According to r²SCAN+rVV10, monoclinic P21/c Hf0.5Zr0.5O2 (on a (001) polar-phase template at +2% epitaxial strain, in its own energetically favored orientation, one Hf16Zr16O64 quasirandom configuration) has an effective coordination number of Hf of 6.7, a mean bond length of Hf of 2.126 Å, an effective coordination number of Zr of 6.7, a mean bond length of Zr of 2.138 Å, an effective coordination number of O of 3.4 and a mean bond length of O of 2.134 Å.
According to r²SCAN+rVV10, polar orthorhombic (Pca21) Hf0.5Zr0.5O2 with uncompensated vacancies on 1.56% of the O sites (clamped to the polar phase's (001) plane at -2% biaxial strain, in its own lowest orientation, one quasi-random Hf16Zr16O63 cell) has an effective coordination number of Hf of 6.8, a mean bond length of Hf of 2.132 Å, an effective coordination number of Zr of 6.5, a mean bond length of Zr of 2.142 Å, an effective coordination number of O of 3.4 and a mean bond length of O of 2.135 Å.